Simulation summary

Within HISS, Sr4PbSe5 (strontium lead selenide) (I4/m) is found to have a theoretical electronic band gap of 2.89 eV. Within hybrid DFT (HSE06), CdHgSSe (R3m) is found to have a theoretical electronic band gap of 0.64 eV. AuIn3Sb2Te2 (P-4m2) (on the lattice of AgIn3Sb2Te2) was studied in DFT-PBEsol, where its lowest zone-centre optic mode frequency (negative when imaginary) equals 21.39 1/cm. Within DFT-PBEsol, intermetallic La3GdY4Bi4 (C2/m) is found to have a density of 8.324 g cm⁻³, an average nearest-neighbour interatomic distance of 3.139 Å, a lattice constant a of 6.311 Å, a b-axis lattice constant of 17.69 Å, a cell length c of 6.308 Å and an angle β between the conventional lattice vectors a and c of 90.43 °.